tetragonal CuAu₅Sn₄ (space group I4, tetragonal), (1 1 0) facet, 11.8 Å film by r²SCAN => electron work function 4.4 eV
Pb2ZrTiO6 (space group Cm), H substituting for O (next to 2 Zr), 1 in 18 by AM05 (remark: doubtful: it includes the strain energy of another functional's geometry) => substitution energy E_sub 4.7 eV
orthorhombic InGaO₃ (space group Cmc2₁, orthorhombic) by r2SCAN+D3(BJ) => median energy of optical excitations 9.213 eV
orthorhombic YPdGe₂ (space group Cmcm, orthorhombic), (0 0 1) facet, 8.5 Å film by GGA-PBEsol => DOS within ~0.2 eV of EF 0.474 states/eV per atom
monoclinic Ba₄Bi₂O (space group P2₁/m, monoclinic), neutral missing Bi atom (8-fold site), 28-atom cell by HSE => calculated width of the largest electronic gap close to EF 0.209 eV, calculated E_gap (HOMO-LUMO) 0.188 eV, net spin magnetic moment per cell 1 μB
trigonal In₃Cu₂Co₂Sb₃ (space group P3m1, trigonal), Ru dopant on a Co site (next to 1 Cu, 1 In and 6 Sb), 1 in 6 by GGA-PBEsol => substitution energy E_sub 0.0 eV
MgCd3SeTe3 (space group Amm2), Br substituting for Se, 1 in 4 by HSE => calculated width of the largest electronic gap close to EF 1.451 eV, calculated E_gap (HOMO-LUMO) 0.000 eV
NiAgAl3 (space group R3m), neutral Ni vacancy, 35-atom cell, from the pure elements by GGA-PBEsol => ΔEf 0.9 eV